Simulation summary

DFT-LDA predicts that the Ruddlesden-Popper phase Sr2ZrO4 (monodomain P42/ncm phase under (001) epitaxial strain of 0%, referred to ideal Ruddlesden-Popper axes a ≤ b, fixed-strain response at 0 K) (remark: not checked against measurements) has a large-signal εr (E ⊥ film plane, ±1 MV/cm) of 14.6, an electric-field-induced polarisation normal to the film plane at 1 MV/cm of 1.21 μC cm⁻² and an electrostatic energy density stored at 1 MV/cm along the film normal of 0.60 J/cm³. r2SCAN+rVV10 with PBEsol's Born charges and ε∞ predicts that CaTiO3 (perovskite, 8 f.u. cell, 1 Ga in place of Ti, 1 F in place of O) (most stable configuration found, fully relaxed, P1 symmetry, pseudocubic a ≤ b ≤ c, clamped single-domain values at 0 K) (remark: this method missed its lab check; functionals disagree on how polar it is; the cell is polar, so this may be a frozen ferroelectric's response; r2SCAN+rVV10 overestimates undoped CaTiO3's permittivity) has an effective k value along b over ±1 MV/cm of 126, a polarisation response to a 1 MV/cm field along b, in the less polarisable sense of 9.35 μC cm⁻², an energy stored per unit volume in a 1 MV/cm field along the stiffer of the ±b directions of 3.99 J/cm³, a field-induced polarization at 1 MV/cm along b in the softer sense of 12.81 μC cm⁻² and a volumetric capacitive energy density at 1 MV cm⁻¹ along b, for the field sign giving the larger induced polarization of 5.24 J/cm³. DFT-LDA predicts that perovskite CaTiO3 with 1 Sc for Ti and 1 F for O in 8 formula units (lowest arrangement found, stress-free, space group P1, pseudocubic axes a ≤ b ≤ c, single domain at 0 K and fixed strain) (remark: the same calculation in r2SCAN+rVV10 missed its lab check; functionals disagree on how polar it is; the cell is polar, so this may be a frozen ferroelectric's response; r2SCAN+rVV10 overestimates undoped CaTiO3's permittivity) has an effective k value along b over ±1 MV/cm of 131, a polarisation response to a 1 MV/cm field along b, in the less polarisable sense of 11.02 μC cm⁻², an energy stored per unit volume in a 1 MV/cm field along the stiffer of the ±b directions of 4.55 J/cm³, a field-induced polarization at 1 MV/cm along b in the softer sense of 12.00 μC cm⁻² and a volumetric capacitive energy density at 1 MV cm⁻¹ along b, for the field sign giving the larger induced polarization of 4.78 J/cm³. GGA-PBEsol predicts that a rutile TiO2/SiO2 (100) superlattice (alternating 7 and 1 cation planes, relaxed to zero stress, space group P2/m, ideal rutile axes, single-domain response at constant strain and 0 K) (remark: the same calculation in r2SCAN+rVV10 missed its lab check; undoped rutile TiO2 comes out much too soft) has a dielectric constant perpendicular to the layers from a finite difference between ±1 MV/cm of 83.3, an induced polarization P_ind (1 MV/cm, E ⊥ layers) of 7.29 μC cm⁻² and a stored energy density at an out-of-plane field of 1 MV/cm of 3.61 J/cm³. DFT-LDA gives TiO2:Al (rutile, 2 Al_Ti + 1 V_O in 16 f.u.) (lowest arrangement found, (110) film strained 50% of the way to the lattice of SnO2, space group Cm, the ideal rutile cell's axes a ≤ b, single domain at 0 K and fixed strain) (remark: the same calculation in r2SCAN+rVV10 missed its lab check; the rutile cell can't hold a distortion that may lower it; for one orientation of the dopants; the cell is polar, so this may be a frozen ferroelectric's response; undoped rutile TiO2 comes out much too soft) a large-signal εr (E ⊥ film plane, ±1 MV/cm) of 41.4, a field-induced polarization perpendicular to the film at 1 MV/cm, for the stiffer field polarity of 3.55 μC cm⁻² and an out-of-plane Wst at 1 MV/cm (stiffer field polarity) of 1.76 J/cm³. r2SCAN+rVV10 with PBEsol's Born charges and ε∞ gives Sr-site-substituted SrTiO3 in the perovskite structure (1 Ba per 4 f.u.) ((001) film at +2% biaxial strain, space group Pmm2, pseudocubic axes a ≤ b, single domain at 0 K and fixed strain) (remark: this method missed its lab check; functionals give different space groups; for one orientation of the dopants; the cell is polar, so this may be a frozen ferroelectric's response; omits the quantum motion that keeps real SrTiO3 non-polar) a large-signal εr (E ⊥ film plane, ±1 MV/cm) of 92.6, an electric-field-induced polarisation normal to the film plane at 1 MV/cm of 8.11 μC cm⁻² and an electrostatic energy density stored at 1 MV/cm along the film normal of 3.87 J/cm³. r2SCAN+rVV10 with PBEsol's Born charges and ε∞ predicts that TiO2 in its rutile form ((001) layer, +3% equibiaxial strain, I-4 monodomain, rutile aristotype axes a ≤ b, constant-strain conditions at 0 K) (remark: this method missed its lab check; undoped rutile TiO2 comes out much too soft) has a large-signal εr (E ⊥ film plane, ±1 MV/cm) of 211, an electric-field-induced polarisation normal to the film plane at 1 MV/cm of 18.61 μC cm⁻² and an electrostatic energy density stored at 1 MV/cm along the film normal of 9.60 J/cm³. DFT-LDA gives a rutile cell of 8 TiO2 formula units in which silicon replaces 1 of the titanium atoms ((110) film at +2% biaxial strain, space group P1, the ideal rutile cell's axes a ≤ b, single domain at 0 K and fixed strain) (remark: the same calculation in r2SCAN+rVV10 missed its lab check; functionals disagree on how polar it is; for one orientation of the dopants; seems to include a switch that may be irreversible; the cell is polar, so this may be a frozen ferroelectric's response; undoped rutile TiO2 comes out much too soft) a large-signal εr (E ⊥ film plane, ±1 MV/cm) of 183, a field-induced polarization perpendicular to the film at 1 MV/cm, for the stiffer field polarity of 15.45 μC cm⁻² and an out-of-plane Wst at 1 MV/cm (stiffer field polarity) of 3.52 J/cm³. GGA-PBEsol predicts that rutile TiO2 with 1 Ge for Ti in 8 formula units ((110) film clamped to the lattice of MoO2, space group Cm, the ideal rutile cell's axes a ≤ b, single domain at 0 K and fixed strain) (remark: the same calculation in r2SCAN+rVV10 missed its lab check; for one orientation of the dopants; the cell is polar, so this may be a frozen ferroelectric's response; undoped rutile TiO2 comes out much too soft) has a large-signal εr (E ⊥ film plane, ±1 MV/cm) of 70.0, an electric-field-induced polarisation normal to the film plane at 1 MV/cm of 6.11 μC cm⁻² and an electrostatic energy density stored at 1 MV/cm along the film normal of 3.02 J/cm³. r2SCAN+rVV10 with PBEsol's Born charges and ε∞ gives CaTiO3 crystallized in a perovskite lattice ((111) film clamped to the lattice of SrRuO3, space group Pc, pseudocubic axes a ≤ b ≤ c, single domain at 0 K and fixed strain) (remark: this method missed its lab check; the field probably drives it into or near another form; the cell is polar, so this may be a frozen ferroelectric's response; r2SCAN+rVV10 overestimates undoped CaTiO3's permittivity) a large-signal εr (E ⊥ film plane, ±1 MV/cm) of 219, a field-induced polarization perpendicular to the film at 1 MV/cm, for the stiffer field polarity of 10.86 μC cm⁻² and an out-of-plane Wst at 1 MV/cm (stiffer field polarity) of 5.24 J/cm³. GGA-PBEsol gives MgO:Be (rock salt, 2 Be_Mg in 16 f.u.) (one quasi-random cell, (001) film at 0% biaxial strain, space group Cm, pseudocubic axes a ≤ b, single domain at 0 K and fixed strain) (remark: not checked against measurements; r2SCAN+rVV10 misses the rise in permittivity seen in real (Be,Mg)O films) a large-signal εr (E ⊥ film plane, ±1 MV/cm) of 10.1, a field-induced polarization perpendicular to the film at 1 MV/cm, for the stiffer field polarity of 0.80 μC cm⁻² and an out-of-plane Wst at 1 MV/cm (stiffer field polarity) of 0.40 J/cm³. GGA-PBEsol predicts that a (100) superlattice of rutile TiO2 and SiO2 (1 and 3 cation planes in turn, stress-free, space group P2/m, the ideal rutile cell's axes, single domain at 0 K and fixed strain) (remark: the same calculation in r2SCAN+rVV10 missed its lab check; undoped rutile TiO2 comes out much too soft) has a dielectric constant perpendicular to the layers from a finite difference between ±1 MV/cm of 16.4, an induced polarization P_ind (1 MV/cm, E ⊥ layers) of 1.36 μC cm⁻² and a stored energy density at an out-of-plane field of 1 MV/cm of 0.68 J/cm³. GGA-PBEsol predicts that Ruddlesden-Popper Sr2TiO4 with 1 Sr replaced by Ba per 4 formula units (stress-free, space group P4mm, the ideal Ruddlesden-Popper cell's axes a ≤ b, single domain at 0 K and fixed strain) (remark: the same calculation in r2SCAN+rVV10 missed its lab check; the cell is polar, so this may be a frozen ferroelectric's response) has an effective k value along b over ±1 MV/cm of 96.2, an electric-field-induced polarisation in the b direction under 1 MV/cm of 8.43 μC cm⁻² and an ESD at 1 MV/cm along b of 3.88 J/cm³. DFT-LDA gives the Ruddlesden-Popper phase Ba3Hf2O7 ((001) film at +2% biaxial strain, space group Cmcm, the ideal Ruddlesden-Popper cell's axes a ≤ b, single domain at 0 K and fixed strain) (remark: not checked against measurements; functionals give different space groups) a large-signal εr (E ⊥ film plane, ±1 MV/cm) of 19.8, an electric-field-induced polarisation normal to the film plane at 1 MV/cm of 1.67 μC cm⁻² and an electrostatic energy density stored at 1 MV/cm along the film normal of 0.83 J/cm³. GGA-PBEsol predicts that Ti-site-substituted CaTiO3 in the perovskite structure (4 Hf per 8 f.u.) (single-domain crystal at 0 K modeled by one zero-stress SQS, strain held fixed, space group P1, pseudocubic lattice constants a ≤ b ≤ c) (remark: the same calculation in r2SCAN+rVV10 missed its lab check; the cell is polar, so this may be a frozen ferroelectric's response; r2SCAN+rVV10 overestimates undoped CaTiO3's permittivity) has an effective dielectric constant along the a axis over a ±1 MV/cm field range of 56.6, a change in a-axis polarization from 0 to 1 MV/cm for the field polarity with the smaller response of 4.83 μC cm⁻², an energy-storage density W at E = 1 MV/cm (E ∥ a, stiffer sense) of 2.38 J/cm³, an a-axis polarisation induced by a field of 1 MV/cm in the more polarisable sense of 5.02 μC cm⁻² and a volumetric energy density on charging to 1 MV cm⁻¹ in the dielectrically softer sense along a of 2.49 J/cm³. r2SCAN+rVV10 with PBEsol's Born charges and ε∞ predicts that a rutile cell of 8 TiO2 formula units in which zirconium replaces 1 of the titanium atoms (monodomain P1 film, (101) orientation, epitaxially clamped to MoO2, axes of the rutile aristotype, constant-strain response at 0 K) (remark: this method missed its lab check; for one orientation of the dopants; the cell is polar, so this may be a frozen ferroelectric's response; undoped rutile TiO2 comes out much too soft) has a large-signal εr (E ⊥ film plane, ±1 MV/cm) of 137, a field-induced polarization perpendicular to the film at 1 MV/cm, for the stiffer field polarity of 11.06 μC cm⁻² and an out-of-plane Wst at 1 MV/cm (stiffer field polarity) of 5.31 J/cm³. GGA-PBEsol gives anatase-phase TiO2 with 2 Ga substituted for Ti and 1 O atom removed in a cell of 16 formula units (energetically most favorable arrangement found, stress-free cell (P2/m), referred to ideal anatase axes with a ≤ b, mechanically clamped single-domain response at 0 K) (remark: the same calculation in r2SCAN+rVV10 missed its lab check) an effective k value along b over ±1 MV/cm of 55.3, an electric-field-induced polarisation in the b direction under 1 MV/cm of 4.80 μC cm⁻² and an ESD at 1 MV/cm along b of 2.38 J/cm³. DFT-LDA predicts that anatase-phase TiO2 with 2 Ga substituted for Ti and 1 O atom removed in a cell of 12 formula units (energetically most favorable arrangement found, stress-free cell (C2/m), referred to ideal anatase axes with a ≤ b, mechanically clamped single-domain response at 0 K) (remark: the same calculation in r2SCAN+rVV10 missed its lab check) has an effective k value along b over ±1 MV/cm of 35.5, an electric-field-induced polarisation in the b direction under 1 MV/cm of 3.05 μC cm⁻² and an ESD at 1 MV/cm along b of 1.52 J/cm³. GGA-PBEsol gives CaTiO3 (perovskite, 8 f.u.) with Nb-for-Ti substitution (×2) and Ca vacancy (×1) (most stable configuration found, fully relaxed, P1 symmetry, pseudocubic a ≤ b ≤ c, clamped single-domain values at 0 K) (remark: the same calculation in r2SCAN+rVV10 missed its lab check; the cell is polar, so this may be a frozen ferroelectric's response; r2SCAN+rVV10 overestimates undoped CaTiO3's permittivity) an effective dielectric constant along the a axis over a ±1 MV/cm field range of 130, a change in a-axis polarization from 0 to 1 MV/cm for the field polarity with the smaller response of 11.33 μC cm⁻², an energy-storage density W at E = 1 MV/cm (E ∥ a, stiffer sense) of 5.24 J/cm³, an a-axis polarisation induced by a field of 1 MV/cm in the more polarisable sense of 11.53 μC cm⁻² and a volumetric energy density on charging to 1 MV cm⁻¹ in the dielectrically softer sense along a of 5.68 J/cm³. DFT-LDA gives MgO:Be (rock salt, 1 Be_Mg in 16 f.u.) ((001) film clamped to the lattice of VN, space group Cm, pseudocubic axes a ≤ b, single domain at 0 K and fixed strain) (remark: not checked against measurements; r2SCAN+rVV10 misses the rise in permittivity seen in real (Be,Mg)O films) a large-signal εr (E ⊥ film plane, ±1 MV/cm) of 12.7, a field-induced polarization perpendicular to the film at 1 MV/cm, for the stiffer field polarity of 1.03 μC cm⁻² and an out-of-plane Wst at 1 MV/cm (stiffer field polarity) of 0.51 J/cm³. DFT-LDA gives anatase SnO2 (stress-free, space group I41/amd, the ideal anatase cell's axes a ≤ b, single domain at 0 K and fixed strain) (remark: the same calculation in r2SCAN+rVV10 missed its lab check) an effective k value along b over ±1 MV/cm of 9.78, an electric-field-induced polarisation in the b direction under 1 MV/cm of 0.78 μC cm⁻² and an ESD at 1 MV/cm along b of 0.39 J/cm³. DFT-LDA predicts that TiO2:Al (rutile, 2 Al_Ti + 1 V_O in 8 f.u.) (lowest-energy ordering found, stress-free Cm structure, ideal rutile setting with a ≤ b, clamped single-domain response at 0 K) (remark: the same calculation in r2SCAN+rVV10 missed its lab check; a lower form of the rutile cell exists; undoped rutile TiO2 comes out much too soft) has a secant permittivity along c between ±1 MV/cm of 66.2, a field-induced polarisation along c at 1 MV/cm, stiffer sense of 5.57 μC cm⁻², a U_stored (1 MV/cm, E ∥ c, stiffer polarity) of 2.71 J/cm³, a field-induced polarization at 1 MV/cm along c (softer field polarity) of 5.98 μC cm⁻² and a stored energy density at 1 MV/cm along c (softer field polarity) of 2.99 J/cm³. GGA-PBEsol gives rutile TiO2 with 2 Ti replaced by In and 1 by W in a supercell of 8 formula units (stress-free orthorhombic cell (Imm2), most stable ordering examined, axes of the rutile prototype with a ≤ b, constant-strain values for one domain at 0 K) (remark: the same calculation in r2SCAN+rVV10 missed its lab check; the cell is polar, so this may be a frozen ferroelectric's response; undoped rutile TiO2 comes out much too soft) an effective k value along b over ±1 MV/cm of 98.2, a polarisation response to a 1 MV/cm field along b, in the less polarisable sense of 8.56 μC cm⁻², an energy stored per unit volume in a 1 MV/cm field along the stiffer of the ±b directions of 3.24 J/cm³, a field-induced polarization at 1 MV/cm along b in the softer sense of 8.64 μC cm⁻² and a volumetric capacitive energy density at 1 MV cm⁻¹ along b, for the field sign giving the larger induced polarization of 3.29 J/cm³. DFT-LDA predicts that a rutile TiO2 supercell (8 formula units) containing 2 interstitial H plus 1 Zn substituting for Ti (lowest-energy ordering found, stress-free Cm structure, ideal rutile setting with a ≤ b, clamped single-domain response at 0 K) (remark: the same calculation in r2SCAN+rVV10 missed its lab check; undoped rutile TiO2 comes out much too soft) has a secant permittivity along c between ±1 MV/cm of 82.2, an induced polarization along c at 1 MV/cm of 7.19 μC cm⁻² and an energy storage density at 1 MV/cm along c of 3.56 J/cm³.